Computed values

compound  method  remark  downhill exchange barrier at the step, from the upper edge [eV]  ΔE_ES for the exchange mechanism, E_TS(descent) − E_TS(terrace) [eV]
Mo/Mo(110), single adatom at a close-packed step with alternating Mo and Ni edge atoms  DFT (PBEsol)  the same calculation in r2SCAN+rVV10 missed its lab check on barriers; the adatom is metastable, as it's lower once it enters or rearranges the surface; the added element's arrangement is assumed  0.353  0.183